DFT results

According to rev-vdW-DF2, H ingress at the Si-terminated (111) face of CoSi$_{2}$ (H areal density 2.0 nm⁻², from the energetically preferred site in the top 2.58 Å to that 2.58–5.16 Å below the surface) (remark: not checked against measurements; the thin clean slab is slightly more stable with its upper planes slid) has a zero-point-exclusive overall barrier height of 0.34 eV, a zero-point energy correction to the barrier of -0.08 eV and a ν$_{0}$(300 °C) of 1.5e+13 s⁻¹.
According to transition-state theory on optB88-vdW//r²SCAN+rVV10, MoCl5 adsorbed on a full inhibitor layer of (dimethylamino)trimethylsilane (bound by SiMe3(NMe2) → SiC3H9* + C2H6N*; 0.7 per nm²) on dehydrated amorphous SiO$_{2}$ with 1.4 free OH groups per nm² and strained, exposed Si atoms (1.45 nm² supercell, gas pressure 10 Pa) (remark: not checked against measurements; one patch of a glass that a learned potential made; the slab has a lower form; with estimated vibrations) has a lg θ$_{eq}$ for molecular adsorption at 400 °C, with no reactions considered of -5.1.
According to RPBE on rescaled r²SCAN geometries, a freestanding 0.5-nm-thick (100)-oriented thin film of Ta in Im$\bar{3}$m, #229 (3-monolayer film, J ∥ [001], 300 K) (remark: not checked against measurements) has a width-normalized ballistic conductance of 7.00 G₀/nm, a conductance per unit cross-section in the ballistic limit of 1.08 ×10¹⁵ S/m², a bulk-normalized ballistic conductance per area of 0.621 and a σ/σ$_{bulk}$ (same constant τ) of 0.582.
According to scalar-relativistic r²SCAN, the V + Cs system (two neutral atoms in free space) (most stable electronic state found, plus sign indicates excess positive charge on the Cs side) has a dipole moment function μ(R) at R = 0.3 Å of 2.03 D, a dipole moment function μ(R) at R = 0.35 Å of 0.16 D, a dipole moment function μ(R) at R = 0.4 Å of -2.08 D, a dipole moment function μ(R) at R = 0.45 Å of -1.88 D, a dipole moment function μ(R) at R = 0.5 Å of -1.74 D and a dipole moment function μ(R) at R = 0.6 Å of -1.83 D.
According to r²SCAN+rVV10, wurtzite AlN with Ca on 16.7% of the cation sites and Zr on 16.7% of the cation sites (stress-free, one quasi-random Al32Ca8Zr8N48 cell) has an effective number of nearest neighbors of N of 3.5 and an average first-shell bond length of N of 1.948 angstrom.
According to HSE06 on r²SCAN geometries, an In atom (neighbours O at 2.11, 2.12 and 2.19 Å; H at 1.98 Å; nearest metal Zn at 2.99 Å; 1.94 Å from the defect) with the most spin in its sphere at an O vacancy holding one H (charge 0; as H on metal; the missing O was bonded to 2 In and 1 Zn; nearest metals In at 1.9 Å, In at 2.2 Å, Zn at 2.4 Å, Ga at 3.4 Å and Ga at 3.6 Å) in InGaZnO$_{4}$ in the amorphous state (remark: not checked against measurements; a learned potential made the glass; it may ionize in a larger cell; this method's Ga and In couplings were 30 to 70% too small in two measured radicals; the isotropic part lacks core polarization; this form is never the stable one in HSE06) has a ¹¹⁵In isotropic hyperfine coupling constant of 5492 MHz, a principal ¹¹⁵In hyperfine coupling constant of least magnitude of 5420 MHz, an intermediate-magnitude principal value of the ¹¹⁵In hyperfine tensor of 5429 MHz and a principal ¹¹⁵In hyperfine coupling constant of greatest magnitude of 5627 MHz.
According to B2GP-PLYP-D3(BJ)//ωB97X-D3(BJ), gaseous Rh(CO)2(NO) (name: dicarbonyl(nitrosyl)rhodium) (remark: not checked against measurements) has an adiabatic ionisation energy of 8.76 eV.
At the r²SCAN+rVV10 level, one Mo atom on free-standing monolayer 1H-WSe2 with O in place of one Se of the upper face (where it lands from below) (remark: this method missed its lab check) shows a height above the mid-plane of the sheet of -3.78 angstrom.